compound, symmetry, theory, E_form [eV/atom]
Zr3Hf5Si8, Pm, DFT-PBEsol, -0.95